First-principles data

| Formula | Space group | Functional | Remark | Result |
|---|---|---|---|---|
| Cr (110)/Y2O3 (110) interface | - | r2SCAN+rVV10 with HSE06 band edges | - | φBn 1.46 eV |
| tetragonal CuBS2 (110) contacted by cubic ScPd3 (100) | - | r2SCAN+rVV10 with HSE06 band edges | this method failed a lab check: a barrier's change between two metals on one substrate | φBn 1.42 eV; φBp 1.32 eV |
| tetragonal BaCu2O2 (001) covered by cubic Li3NbO4 (100) | - | r2SCAN+rVV10 with HSE06 band edges | - | VBO (Li3NbO4 − BaCu2O2) -2.15 eV; CBO (Li3NbO4 − BaCu2O2) 0.746 eV |
| tetragonal Ni3P (110) on top of cubic CoSi (110) | - | r2SCAN+rVV10 | - | interface separation energy 2.72 J/m²; d_min (film–substrate) 2.20 Å; interfacial contact potential -0.214 eV |
| GaN–a-Hf0.8B0.2O1.9 interface | - | r2SCAN | a learned potential made the glass | dielectric film density 7.80 g/cc; high-frequency dielectric constant of the insulator 3.77 |
| rhombohedral MoS2 (0001) covered by rhombohedral Sb2Te3 (0001) | - | r2SCAN+rVV10 with HSE06 band edges | - | VBO (Sb2Te3 − MoS2) 0.826 eV; CBO (Sb2Te3 − MoS2) -0.373 eV |
| P3121 GaPO4(0001) on P63/mmc BN(0001) | - | r2SCAN+rVV10 | - | interface separation energy 0.406 J/m²; d_min (film–substrate) 1.74 Å; dipole-induced potential shift at the interface 2.22 eV |
| cubic ZrO2 (110) contacted by cubic Ni3Si (110) | - | r2SCAN+rVV10 with HSE06 band edges | this method failed a lab check: a barrier's change between two metals on one substrate | φBn 1.61 eV; φBp 3.38 eV |
| P-3m1 MgI2(0001) on P-3m1 CaMg2N2(0001) | - | r2SCAN+rVV10 | - | interface separation energy 0.240 J/m²; d_min (film–substrate) 3.27 Å; dipole-induced potential shift at the interface -0.354 eV |
| orthorhombic Pd3Te2 (010) on top of tetragonal CdZnTe2 (001) [zincblende (100)] | - | r2SCAN+rVV10 | - | d_min (film–substrate) 2.54 Å; dipole-induced potential shift at the interface 0.168 eV |
| Ga3Y | Pm-3m | r2SCAN | - | calculated band gap 0.0 eV |
| monoclinic BiSe2 (10-1) on top of hexagonal CaAgP (10-10) | - | r2SCAN+rVV10 | - | interface separation energy 1.72 J/m²; d_min (film–substrate) 2.30 Å; dipole-induced potential shift at the interface 2.13 eV |
| Hg0.125Zn0.875Te/GaSb heterojunction, strained to GaSb (110) | - | HSE06 + spin-orbit coupling | this method failed a lab check: barrier for electrons | CBO (GaSb − Hg0.125Zn0.875Te) -0.389 eV |
| hexagonal WC (10-10) on top of hexagonal Er (10-10), fit 2 | - | r2SCAN+rVV10 | - | interface separation energy 4.09 J/m²; d_min (film–substrate) 2.21 Å; interfacial contact potential 1.95 eV |
| tetragonal SnO2 (100) covered by orthorhombic PtO2 (110) | - | r2SCAN+rVV10 with HSE06 band edges | - | VBO (PtO2 − SnO2) 0.830 eV; CBO (PtO2 − SnO2) 0.0902 eV |
| 4H SiC (0001)A on top of orthorhombic InS (101) | - | r2SCAN+rVV10 | - | interface separation energy 2.77 J/m²; d_min (film–substrate) 2.15 Å; dipole-induced potential shift at the interface -0.370 eV |
| P-3m1 Cs2PtC2(10-10) on I41/amd TiO2(101) | - | r2SCAN+rVV10 | - | interface separation energy 0.554 J/m²; d_min (film–substrate) 2.85 Å; dipole-induced potential shift at the interface -3.52 eV |
| Im-3m Nb(110) on Pnma Ca2Sn(100) | - | r2SCAN+rVV10 | this method failed a lab check: work of separation | interface separation energy 1.50 J/m² |
| Fm-3m YB12(100) on Pbca HfO2(010) | - | r2SCAN+rVV10 | - | d_min (film–substrate) 1.43 Å; dipole-induced potential shift at the interface 0.371 eV |
| rhombohedral InGaZnO4 (11-20) covered by orthorhombic Si2N2O (100), fit 2 | - | r2SCAN+rVV10 with HSE06 band edges | - | VBO (Si2N2O − InGaZnO4) 0.852 eV; CBO (Si2N2O − InGaZnO4) 4.52 eV |
| orthorhombic PtSi (101) on top of tetragonal InGaAs2 (112) [zincblende (110)] | - | r2SCAN+rVV10 | - | d_min (film–substrate) 2.39 Å; dipole-induced potential shift at the interface 0.583 eV |
| Cu with Sn in solid solution (850 K) | - | r2SCAN | - | grain boundary segregation free energy -0.577 eV; most negative segregation energy -1.01 eV; misfit volume ΔV 10.6 Å3 |
| 1L-MoSe2 contacted by Co (0001) | - | r2SCAN+rVV10 with HSE06 band edges | this method failed a lab check: a barrier's change between two contacts, against spectra | φBn 0.684 eV; φBp 1.12 eV |
| Mo0.25W0.75Se2/ZrSe2 vdW heterojunction | - | r2SCAN+rVV10 with HSE06 band edges | - | CBO (Mo0.25W0.75Se2 − ZrSe2) 1.26 eV |